{"formula": "monoclinic Zn2CdSTeSe", "sg": "Cm", "xc": "PET-MAD-S 1.6 (machine-learned potential)", "isotropic shear modulus μ (Hill approximation) [GPa]": 23.41, "isotropic Young's modulus in the Voigt–Reuss–Hill (VRH) scheme [GPa]": 61.40, "frequency of the highest optical mode at Γ in the computed cell [cm-1]": 301.2, "energy relative to the composition-weighted average of CdZn2STe2 and CdZn2SSe2 in their P3m1 forms [meV/atom]": 6.135, "Hill-averaged Poisson ratio": 0.311, "isotropic aggregate VP [km/s]": 4.036}
{"formula": "cubic CuNiMg2 (110)", "sg": "Fm-3m", "case": "t_film = 4.3 Å", "xc": "HSE06", "work function Φ [eV]": 3.42}
{"formula": "cubic WV3 (110)", "sg": "Fm-3m", "case": "t_film = 6.4 Å", "xc": "PET-OMat-S (machine-learned potential)", "surface energy per unit area [J/m2]": 2.60}
{"formula": "monoclinic V2O3", "sg": "C2/m", "xc": "r2SCAN", "average distance from V to its 4 nearest neighbors [Å]": 1.965}
{"formula": "monoclinic HgRbBr3 (001)", "sg": "C2/m", "case": "t_film = 5.1 Å", "xc": "HSE06", "mean nearest-neighbour distance [Å]": 2.771, "separation of the film's two opposite outermost atomic planes [Å]": 3.232, "shortest nearest-neighbor distance [Å]": 2.553}
{"formula": "tetragonal CuBa4NaC2O10", "sg": "I-42m", "case": "neutral vacancy on the Ba sublattice (VBa), calculated in a cell of 36 atoms", "xc": "PBEsol+SOC", "net μ_spin per cell [μ_B]": 1.998, "maximum local spin moment [μ_B]": 0.418, "maximum absolute m_orb over all atomic sites [μ_B]": 0.002}
{"formula": "orthorhombic BiLuO3 (100)", "sg": "Pnma", "case": "t_film = 12.2 Å", "xc": "HISS+SOC", "E_vac − E_VBM [eV]": 6.49}
{"formula": "cubic NiSb2 (001)", "sg": "Pa-3", "case": "t_film = 9.3 Å", "xc": "HSE12s", "calculated Eg [eV]": 0.00}
{"formula": "MoBr2Cl2", "sg": "C2/m", "xc": "HSE12s", "net spin moment [Bohr magnetons per atom]": 0.20}
{"formula": "orthorhombic RhIr4Y2B4", "sg": "Fmmm", "case": "Pd on the Ir site (PdIr) (site 1 of 2), sublattice concentration 1/12", "xc": "r2SCAN", "DOS near EF (about ±0.4 eV) [states/eV per atom]": 0.297}
{"formula": "GeS2", "sg": "I-42d", "case": "Pt substituting for Ge, 1 in 10", "xc": "PBEsol", "calculated gap between the highest occupied and lowest unoccupied levels [eV]": 0.175}
{"formula": "Sr2AgGa", "sg": "Amm2", "case": "(010) surface, 9.1 Å film", "xc": "MACE-MPA-0 (machine-learned potential)", "surface energy per unit area [J/m2]": 0.50}